In-Ga-Zn oxide (amorphous, 5:1:3 metal atomic ratio), H atom (of a hydroxyl; nearest O at 0.978 and 1.81 Å; its O has Zn at 2.04 Å (which has 4 O), Zn at 2.04 Å (4 O), In at 2.26 Å (6 O)) at interstitial H (charge -1; as a hydroxyl; nearest metals Zn at 2.6 Å, In at 2.6 Å, Ga at 2.6 Å, Zn at 2.6 Å and Ga at 2.7 Å) / DFT-r2SCAN (remark: such values missed their lab check, which had only other elements; a learned potential made the glass; it may ionize in a larger cell; metals trap two of the electrons, and in HSE06 such forms are almost never as stable as charge +1; includes a lasting rearrangement of the glass) / ²H NMR quadrupolar coupling parameter C_Q 0.248 MHz / asymmetry parameter of the nuclear quadrupole interaction 0.03
amorphous In-Ga-Zn oxide (In:Ga:Zn = 2:1:3), H atom (neighbours Ga at 1.65 Å (which has 4 O), In at 2.16 Å (5 O); nearest O at 2.73 and 2.73 Å) at an O vacancy holding one H (charge +1; as H on metal; the missing O was bonded to 2 In, 1 Ga and 1 Zn; nearest metals Ga at 1.7 Å, In at 2.2 Å, In at 2.5 Å, Zn at 2.5 Å and Ga at 3.2 Å) / LAK on r2SCAN geometries (remark: such values missed their lab check, which had only other elements; a learned potential made the glass) / ²H NMR quadrupolar coupling parameter C_Q 0.062 MHz / asymmetry parameter of the nuclear quadrupole interaction 0.28
amorphous Ga-Zn oxide (Ga:Zn = 1:1), H atom (of a hydroxyl; nearest O at 0.970 and 2.04 Å; its O has Zn at 1.96 Å (which has 5 O), Zn at 2.08 Å (4 O)) at interstitial H (charge -1; as a hydroxyl; nearest metals Ga at 2.5 Å, Zn at 2.6 Å, Zn at 2.8 Å, Zn at 2.8 Å and Ga at 3.1 Å) / LAK on r2SCAN geometries (remark: such values missed their lab check, which had only other elements; a learned potential made the glass; metals trap two of the electrons; includes a lasting rearrangement of the glass) / ²H NMR quadrupolar coupling parameter C_Q 0.278 MHz / asymmetry parameter of the nuclear quadrupole interaction 0.08
In-Ga-Zn oxide (amorphous, 2:3:1 metal atomic ratio), H atom (neighbours Ga at 1.57 Å (which has 3 O), In at 2.36 Å (5 O); nearest O at 2.48 and 2.67 Å) at an O vacancy holding one H (charge -1; as H on metal; the missing O was bonded to 2 In, 1 Ga and 1 Zn; nearest metals In at 2.1 Å, Zn at 2.1 Å, Ga at 2.3 Å, In at 2.9 Å and Ga at 3.4 Å) / LAK on r2SCAN geometries (remark: such values missed their lab check, which had only other elements; a learned potential made the glass; it may ionize in a larger cell; metals trap two of the electrons, and in HSE06 such forms are almost never as stable as charge +1) / ²H NMR quadrupolar coupling parameter C_Q 0.071 MHz / asymmetry parameter of the nuclear quadrupole interaction 0.19
amorphous In-Ga oxide (In:Ga = 1:2), H atom (of a hydroxyl; nearest O at 1.000 and 1.59 Å; its O has Ga at 2.08 Å (which has 5 O), Ga at 2.13 Å (5 O), In at 2.20 Å (6 O)) at interstitial H (charge +1; as a hydroxyl; nearest metals In at 2.5 Å, In at 2.5 Å, In at 2.7 Å, Ga at 2.7 Å and Ga at 2.7 Å) / HSE06 on r2SCAN geometries (remark: such values missed their lab check, which had only other elements; a learned potential made the glass) / ²H NMR quadrupolar coupling parameter C_Q 0.188 MHz / asymmetry parameter of the nuclear quadrupole interaction 0.07
amorphous Ga-Zn oxide (Ga:Zn = 1:2), H atom (neighbours Ga at 1.66 Å (which has 4 O), Zn at 1.68 Å (3 O); nearest O at 2.56 and 2.59 Å) at interstitial H (charge -1; as H on metal; nearest metals Ga at 1.7 Å, Zn at 1.7 Å, Ga at 2.6 Å, Zn at 2.9 Å and Zn at 3.3 Å) / HSE06 on r2SCAN geometries (remark: such values missed their lab check, which had only other elements; a learned potential made the glass; usually not the lowest form at this charge) / ²H NMR quadrupolar coupling parameter C_Q 0.078 MHz / asymmetry parameter of the nuclear quadrupole interaction 0.38
amorphous ternary oxide containing gallium and zinc in a mole ratio of 2 to 1, H atom (neighbours Ga at 1.59 Å (which has 3 O), Ga at 1.99 Å (4 O); nearest O at 2.59 and 2.62 Å) at an O vacancy holding one H (charge +1; as H on metal; the missing O was bonded to 2 Ga and 1 Zn; nearest metals Ga at 1.6 Å, Zn at 2.4 Å, Ga at 2.4 Å, Ga at 3.1 Å and Ga at 3.1 Å) / HSE06 on r2SCAN geometries (remark: such values missed their lab check, which had only other elements; a learned potential made the glass) / ²H NMR quadrupolar coupling parameter C_Q 0.075 MHz / asymmetry parameter of the nuclear quadrupole interaction 0.28
amorphous ternary oxide containing indium and zinc in a mole ratio of 1 to 5, H atom (of a hydroxyl; nearest O at 1.022 and 1.55 Å; its O has Zn at 1.93 Å (which has 4 O), Zn at 1.93 Å (4 O)) at interstitial H (charge -1; as a hydroxyl; nearest metals Zn at 2.4 Å, Zn at 2.6 Å, Zn at 2.7 Å, Zn at 2.9 Å and Zn at 3.0 Å) / LAK on r2SCAN geometries (remark: such values missed their lab check, which had only other elements; a learned potential made the glass; it may ionize in a larger cell; metals trap two of the electrons, and in HSE06 such forms are almost never as stable as charge +1) / ²H NMR quadrupolar coupling parameter C_Q 0.143 MHz / asymmetry parameter of the nuclear quadrupole interaction 0.06
amorphous In-Zn oxide (In:Zn = 1:3), H atom (neighbours Zn at 1.64 Å (which has 3 O), Zn at 1.68 Å (3 O); nearest O at 2.48 and 2.58 Å) at interstitial H (charge -1; as H on metal; nearest metals Zn at 1.6 Å, Zn at 1.7 Å, Zn at 2.7 Å, In at 2.9 Å and Zn at 3.2 Å) / HSE06 on r2SCAN geometries (remark: such values missed their lab check, which had only other elements; a learned potential made the glass; usually not the lowest form at this charge; includes a lasting rearrangement of the glass) / ²H NMR quadrupolar coupling parameter C_Q 0.055 MHz / asymmetry parameter of the nuclear quadrupole interaction 0.70
amorphous In-Ga oxide (In:Ga = 2:1), H atom (neighbours Ga at 1.74 Å (which has 5 O), In at 1.90 Å (4 O); nearest O at 2.63 and 2.66 Å) at an O vacancy holding one H (charge -1; as H on metal; the missing O was bonded to 2 In and 1 Ga; nearest metals Ga at 1.8 Å, In at 2.0 Å, In at 2.4 Å, In at 3.4 Å and In at 3.5 Å) / DFT-r2SCAN (remark: such values missed their lab check, which had only other elements; a learned potential made the glass; it may ionize in a larger cell; metals trap two of the electrons, and in HSE06 such forms are almost never as stable as charge +1; includes a lasting rearrangement of the glass) / ²H NMR quadrupolar coupling parameter C_Q 0.057 MHz / asymmetry parameter of the nuclear quadrupole interaction 0.20
amorphous In-Ga-Zn oxide (In:Ga:Zn = 3:1:2), H atom (neighbours In at 2.09 Å (which has 5 O), In at 2.14 Å (5 O), In at 2.28 Å (5 O); nearest O at 2.62 and 2.63 Å) at an O vacancy holding two H (charge 0; as two H on metals; the missing O was bonded to 4 In; nearest metals In at 2.1 Å, In at 2.2 Å, In at 2.5 Å, In at 2.5 Å and Ga at 3.6 Å) / HSE06 on r2SCAN geometries (remark: such values missed their lab check, which had only other elements; a learned potential made the glass) / ²H NMR quadrupolar coupling parameter C_Q 0.025 MHz / asymmetry parameter of the nuclear quadrupole interaction 0.60
amorphous In-Ga-Zn oxide (In:Ga:Zn = 3:1:1), H atom (neighbours Zn at 1.76 Å (which has 3 O), Zn at 1.79 Å (4 O); nearest O at 2.83 and 2.84 Å) at an O vacancy holding one H (charge +1; as H on metal; the missing O was bonded to 2 In and 2 Zn; nearest metals Zn at 1.7 Å, Zn at 1.8 Å, In at 2.5 Å, In at 2.7 Å and Zn at 3.6 Å) / LAK on r2SCAN geometries (remark: such values missed their lab check, which had only other elements; a learned potential made the glass) / ²H NMR quadrupolar coupling parameter C_Q 0.050 MHz / asymmetry parameter of the nuclear quadrupole interaction 0.32
amorphous ternary oxide containing indium and zinc in a mole ratio of 2 to 1, H atom (of a hydroxyl; nearest O at 0.970 and 2.41 Å; its O has In at 2.21 Å (which has 6 O), In at 2.30 Å (5 O), In at 2.37 Å (6 O)) at interstitial H (charge +1; as a hydroxyl; nearest metals In at 2.6 Å, In at 2.6 Å, In at 2.9 Å, In at 3.4 Å and In at 3.5 Å) / DFT-r2SCAN (remark: such values missed their lab check, which had only other elements; a learned potential made the glass) / ²H NMR quadrupolar coupling parameter C_Q 0.291 MHz / asymmetry parameter of the nuclear quadrupole interaction 0.06
In-Ga-Zn oxide (amorphous, 5:1:6 metal atomic ratio), H atom (neighbours Ga at 1.55 Å (which has 3 O); nearest O at 2.59 and 2.76 Å) at an O vacancy holding two H (charge 0; as one H on metal and a hydroxyl; the missing O was bonded to 2 In and 1 Ga; nearest metals Ga at 1.9 Å, In at 2.3 Å, In at 2.5 Å, Zn at 3.2 Å and Zn at 3.8 Å) / DFT-r2SCAN (remark: such values missed their lab check, which had only other elements; a learned potential made the glass; it may ionize in a larger cell) / ²H NMR quadrupolar coupling parameter C_Q 0.079 MHz / asymmetry parameter of the nuclear quadrupole interaction 0.10
amorphous In2O3, H atom (neighbours In at 1.96 Å (which has 5 O), In at 2.00 Å (5 O); nearest O at 2.66 and 2.67 Å) at an O vacancy holding two H (charge +2; as one H on metal and a hydroxyl; the missing O was bonded to 4 In; nearest metals In at 2.1 Å, In at 2.1 Å, In at 2.4 Å, In at 2.6 Å and In at 3.5 Å) / LAK on r2SCAN geometries (remark: such values missed their lab check, which had only other elements; a learned potential made the glass) / ²H NMR quadrupolar coupling parameter C_Q 0.032 MHz / asymmetry parameter of the nuclear quadrupole interaction 0.86
In-Ga-Zn oxide (amorphous, 1:3:6 metal atomic ratio), H atom (neighbours Zn at 1.69 Å (which has 3 O), Zn at 1.69 Å (3 O); nearest O at 2.63 and 2.71 Å) at an O vacancy holding one H (charge +1; as H on metal; the missing O was bonded to 1 Ga and 3 Zn; nearest metals Zn at 1.8 Å, Zn at 1.8 Å, Zn at 2.7 Å, Zn at 2.9 Å and Ga at 2.9 Å) / DFT-r2SCAN (remark: such values missed their lab check, which had only other elements; a learned potential made the glass; includes a lasting rearrangement of the glass) / ²H NMR quadrupolar coupling parameter C_Q 0.053 MHz / asymmetry parameter of the nuclear quadrupole interaction 0.59